Calculated properties

- Ca8CuN2 (C2/m): r2SCAN ε<sub>2</sub>^inter(0.5 eV) 45, ε<sub>2</sub>^inter(0.75 eV) 27, ε<sub>2</sub>^inter(1 eV) 16, ε<sub>2</sub>^inter(1.25 eV) 10, ε<sub>2</sub>^inter(1.5 eV) 7.2, ε<sub>2</sub>^inter(2 eV) 5.0
- orthorhombic Ga<sub>3</sub>PdSr<sub>4</sub> (Pmm2): r2SCAN ε<sub>2</sub>^inter(3 eV) 6.5, ε<sub>2</sub>^inter(5 eV) 4.0
- tetragonal Cu<sub>5</sub>TiZn<sub>2</sub> (I4/mmm): r2SCAN ε<sub>2</sub>^inter(0.5 eV) 62, ε<sub>2</sub>^inter(0.75 eV) 42, ε<sub>2</sub>^inter(1 eV) 35, ε<sub>2</sub>^inter(1.25 eV) 34, ε<sub>2</sub>^inter(1.5 eV) 23, ε<sub>2</sub>^inter(2 eV) 23
- cubic Fe<sub>4</sub>HfV (F-43m): r2SCAN ε<sub>2</sub>^inter(3 eV) 14, ε<sub>2</sub>^inter(5 eV) 8.5
- monoclinic HfN<sub>6</sub>Y<sub>5</sub> (C2/m): r2SCAN ε<sub>2</sub>^inter(3 eV) 4.5, ε<sub>2</sub>^inter(5 eV) 3.9
- tetragonal Ir<sub>3</sub>RuY<sub>4</sub> (I4/mmm): r2SCAN ε<sub>2</sub>^inter(3 eV) 7.9, ε<sub>2</sub>^inter(5 eV) 12
- tetragonal Cu<sub>4</sub>PdPt<sub>5</sub> (P4/mmm): r2SCAN ε<sub>2</sub>^inter(3 eV) 12, ε<sub>2</sub>^inter(5 eV) 4.5
- orthorhombic MoNb<sub>14</sub>Ru (Cmmm): r2SCAN ε<sub>2</sub>^inter(0.5 eV) 110, ε<sub>2</sub>^inter(0.75 eV) 52, ε<sub>2</sub>^inter(1 eV) 32, ε<sub>2</sub>^inter(1.25 eV) 29, ε<sub>2</sub>^inter(1.5 eV) 27, ε<sub>2</sub>^inter(2 eV) 26
- cubic AgCaInSr (F-43m): r2SCAN ε<sub>2</sub>^inter(0.5 eV) 73, ε<sub>2</sub>^inter(0.75 eV) 21, ε<sub>2</sub>^inter(1 eV) 10, ε<sub>2</sub>^inter(1.25 eV) 6.2, ε<sub>2</sub>^inter(1.5 eV) 5.4, ε<sub>2</sub>^inter(2 eV) 6.9
- tetragonal AlGaZn<sub>14</sub> (P4/mmm): r2SCAN ε<sub>2</sub>^inter(0.5 eV) 133, ε<sub>2</sub>^inter(0.75 eV) 37, ε<sub>2</sub>^inter(1 eV) 16, ε<sub>2</sub>^inter(1.25 eV) 8.4, ε<sub>2</sub>^inter(1.5 eV) 5.2, ε<sub>2</sub>^inter(2 eV) 2.9
- tetragonal CdPd<sub>3</sub> (I4/mmm): r2SCAN ε<sub>2</sub>^inter(0.5 eV) 50, ε<sub>2</sub>^inter(0.75 eV) 36, ε<sub>2</sub>^inter(1 eV) 30, ε<sub>2</sub>^inter(1.25 eV) 28, ε<sub>2</sub>^inter(1.5 eV) 25, ε<sub>2</sub>^inter(2 eV) 19
- ZrIn2Sb (P4mm): r2SCAN ε<sub>2</sub>^inter(3 eV) 18, ε<sub>2</sub>^inter(5 eV) 7.2
- LaPt2In5 (Immm): r2SCAN ε<sub>2</sub>^inter(3 eV) 13, ε<sub>2</sub>^inter(5 eV) 7.1
- hexagonal Bi<sub>3</sub>Nd<sub>5</sub> (P6<sub>3</sub>/mcm): r²SCAN+rVV10 ε<sub>2</sub>^inter(0.5 eV) 25, ε<sub>2</sub>^inter(0.75 eV) 12, ε<sub>2</sub>^inter(1 eV) 11, ε<sub>2</sub>^inter(1.25 eV) 14, ε<sub>2</sub>^inter(1.5 eV) 17, ε<sub>2</sub>^inter(2 eV) 12
- Tl6PoO12 (R-3): r2SCAN ε<sub>2</sub>^inter(0.5 eV) 1.6, ε<sub>2</sub>^inter(0.75 eV) 1.0, ε<sub>2</sub>^inter(1 eV) 1.3, ε<sub>2</sub>^inter(1.25 eV) 2.2, ε<sub>2</sub>^inter(1.5 eV) 2.5, ε<sub>2</sub>^inter(2 eV) 2.7
- Ca4ScSe5 (I4/mmm): r²SCAN+rVV10 ε<sub>2</sub>^inter(3 eV) 0.10, ε<sub>2</sub>^inter(5 eV) 6.7